formula, space group, case, theory, remark, calculated band-gap energy [eV], measured
LiNbO3-type ZnSnO3, R3c, "+4.5% uniaxial strain along [1-100], other dimensions held", DD-r2SCANH, -, 3.6, unstrained ZnSnO3 (R3c): band gap 3.4 eV
Ba2LaRuO6, P-1, at 16 GPa, hybrid DFT (HSE06), not the ground state, 2.1, -
MgCd2ZnSO3, Pm, +0.8% uniaxial strain along [010], DFT (r2SCAN), -, 1.0, -
GaAl2As3, I-4m2, at 1 GPa, DFT (LDA), -, 1.3, -
TaW2C2, Immm, -, DFT-PBEsol, -, 0.0, -
Cr2Pt, Fd-3m, -, hybrid DFT (HSE06), -, 0.0, -
In2Al2P3As, P-4m2, -, hybrid DFT (HSE06), -, 1.9, -
CuGaCl4, I-4, -, optB88-vdW, doubtful: it relaxed to a cell whose proportions differ from the given one's by over 8%, 1.9, -
InNiSn, P42/mmc, -, DFT (r2SCAN), -, 0.0, -
Co2NiGe2, R3m, "+1.6% uniaxial strain along [11-20], other dimensions held", AM05, -, 0.0, -
SrCa2Se3, P-3m1, on the lattice of SrCa2S3, DFT (LDA), -, 1.7, -
CdInGaSiO6, R3, -, DD-RSH-CAM, -, 5.1, -
CrB-type YGe, Cmcm, -, DFT (r2SCAN), -, 0.0, "band gap 0 eV (metallic, no gap)"
BaMnGe, P4/nmm, at 2 GPa, LDA+SOC, -, 0.0, -
vacancy-ordered double perovskite Cs2HfBr6, -, on the lattice of Cs2HfCl6, hybrid DFT (HSE06), -, 4.4, -
MgCdS2, Pmmn, -, hybrid DFT (HSE06), -, 2.2, -